Compound & Symmetry & System & Theory & Remark & Result \\
\hline
CdHgZn2Se4 & P-42m & neutral Hg vacancy, 32-atom cell, from the pure elements & PET-OMAD-S (machine-learned potential) & - & ΔE$_f$ 2.18 eV \\
CaNiIn2 & Cmcm & (001) surface, 15.0 Å film & HSEsol & - & vacuum work function 4.13 eV \\
(001)-oriented Ti$_2$Zr$_2$N$_3$ surface & C2/m & 10.2 Å thick & HSE12 & doubtful: it includes the strain energy of another functional's geometry & γ$_{surf}$ 2.11 J/m² \\
ZnMg$_5$O$_6$ & P-3m1 & - & DFT (r2SCAN) & - & a-axis lattice constant 2.982 Å; cell parameter along the c axis 14.59 Å \\
Ag$_2$SiSe$_3$ & Cmc2$_1$ & - & DFT (LDA) & - & average electron effective mass 0.09 m0 \\
enargite-type copper selenophosphate & - & carbon at the phosphorus position, 1/4 substitution & r²SCAN+SOC & doubtful: it includes the strain energy of another functional's geometry & ΔE$_{sub}$ 2.57 eV \\
(10-10)-oriented WTa$_2$ surface & P-3m1 & 7.9 Å thick & HISS & - & calculated energy band gap 0.00 eV \\
Y$_2$CaTe$_3$ & P-3m1 & - & DFT (r2SCAN) & - & a-axis lattice constant 4.414 Å; cell parameter along the c axis 10.75 Å; mass density 5.498 g cm⁻³; ⟨d$_{NN}$⟩ 3.094 Å; min. internuclear distance 3.033 Å \\
Zn$_5$Cd$_2$Te$_7$ & P1 & aluminum at the zinc position (site 2 of 5), 1/10 substitution & DFT (LDA) & doubtful: it includes the strain energy of another functional's geometry & ΔE$_{sub}$ 1.01 eV \\
cubic scandium fluoride & - & lead at the scandium position, 1/8 substitution & B1WC & - & calculated max. energy gap near E$_F$ 3.463 eV; calculated HOMO-LUMO gap 0.965 eV; total spin moment per cell 0.999 μB; largest local magnetic moment (spin contribution) 0.406 μB \\
(001)-oriented RhTi$_3$ surface & Cmcm & 8.8 Å thick & rev-vdW-DF2 & - & vacuum work function 4.38 eV \\
rock-salt scandium nitride & Fm-3m & rhenium at the scandium position, 6.25% Re doping & HISS & - & total spin moment per cell 2 μB; largest local magnetic moment (spin contribution) 1.502 μB \\
Al$_5$Cu$_3$IrRu & Cm & - & DFT (r2SCAN) & - & density of states N(E) averaged over approximately E$_F$ ± 0.4 eV 0.309 states/eV per atom; alloy formation enthalpy from the C2/m parent compounds Ir$_2$Cu$_3$Al$_5$ and Ru$_2$Cu$_3$Al$_5$ 3.121 meV atom⁻¹ \\
CoIrLa$_6$ & R-3 & - & optPBE-vdW & doubtful: it includes the strain energy of another functional's geometry & heat of formation -0.28 eV atom⁻¹ \\
SnZnCs$_2$Te$_2$Se$_2$ & C2 & - & DFT-PBEsol & - & directional harmonic mean hole mass ⟨1/m$_h$*⟩⁻¹ 0.538 m0; Voigt–Reuss–Hill shear modulus 9.43 GPa; polycrystalline Young's modulus (Hill) 24.23 GPa; frequency of the highest optical mode at Γ in the computed cell 225.3 1/cm; alloy formation enthalpy from the I-42m parent compounds Cs$_2$ZnSnTe$_4$ and Cs$_2$ZnSnSe$_4$ 13.71 meV atom⁻¹; Voigt-Reuss-Hill Poisson ratio ν$_{VRH}$ 0.285 \\
WV$_2$B$_6$ & P6/mmm & - & MACE-MPA-0 (machine-learned potential) & without LO-TO splitting & highest Γ-point phonon frequency 992 1/cm \\